Calculated properties

[GGA-PBEsol] Ga3Al2P2Sb3 (space group I-4m2, no. 119) (remark: doubtful: the gap is so narrow that the bands may be inverted): mean electron effective mass = 0.05 electron masses
[GGA-PBEsol] Hf4Pt4AlInSb2 (space group I-4, no. 82): formation energy = -0.97 eV per atom